formula  space group  theory  remark  Fermi surface area summed over both spins [Å⁻²]  mean Fermi velocity [×10⁵ m/s]  density of states at the Fermi level [states/(eV atom)]
tetragonal YAu<sub>2</sub>Si<sub>2</sub>  I4/mmm  r²SCAN with spin–orbit coupling  not checked against measurements  17.4  8.55  0.251
LaCu2  P6/mmm  r2SCAN meta-GGA  not checked against measurements  27.0  6.38  0.569
Heusler Cu2ZrAl  Fm-3m  TASK  not checked against measurements  24.8  8.03  0.286
CrB-type NiB  -  r²SCAN with spin–orbit coupling  not checked against measurements  27.9  5.70  0.258